| crystal | system | functional | remark | initial-state In 1s core-level binding energy shift relative to the In average in the defect-free film [eV] | In 1s binding energy shift in the initial-state approximation, relative to the same atom without the defect [eV] |
|---|---|---|---|---|---|
| a-In-Zn-O (cation ratio In:Zn = 2:1) | In atom (bonded to 6 O; 3.49 Å from the defect) at interstitial H (charge -1; as a hydroxyl; nearest metals Zn at 2.2 Å, In at 2.3 Å, In at 2.4 Å, In at 2.6 Å and Zn at 2.7 Å) | r2SCAN | not checked against measurements; a learned potential made the glass; it may ionize in a larger cell; metals trap two of the electrons, and in HSE06 such forms are almost never as stable as charge +1; includes a lasting rearrangement of the glass; without the cell's charged background, about 0.2 eV higher per unit of positive charge; with the core hole its sign may differ | -0.36 | 0.04 |